Simulation summary

Compound & Space group & Method & Remark & Energy of mixing from Fe5Sb4 and Co5Sb4 in the I4/m structure [meV/atom] \\
\hline
Fe4CoSb4 & I4/m & SevenNet-l3i5 (machine-learned potential) & doubtful: the cell and its end members may not have kept one structure & 27.90 \\
FeCo4Sb4 & I4/m & GGA-PBEsol & doubtful: the cell and its end members may not have kept one structure & -38.33 \\